PBEsol gives the band of the O-H stretch of OH bonded to Ge (one mode per cell) at the reacting site after the step H2O(g) → OH* + H* (at the two atoms of one dimer (bare Ge and bare Ge)) on otherwise H-covered Si(001)-2×1 (2.4 nm² cell) (remark: the product may have lower forms) a mean length of the stretching bonds of 0.974 Å.

r2SCAN+rVV10 predicts that the band of the O-H stretch of OH bonded to Hf (the 3rd highest in wavenumber of 3 such; one mode per cell) at the reacting site before the step Hf-O-H* + SiH3(NiPr2) → Hf-O-SiH3* + HNiPr2 (earlier: HfCl4 binds at O-H and loses Cl as HCl, then H2O replaces the grafted group's Cl with OH, releasing HCl (three times)) on (101)-oriented alpha-cristobalite SiO₂ with 4.9 Q3 Si-OH surface sites per nm² (A_cell = 1.6 nm²) has a mean length of the stretching bonds of 0.962 Å and a Cartesian force constant between the bond's two atoms (along the bond) of 49.6 eV/Å².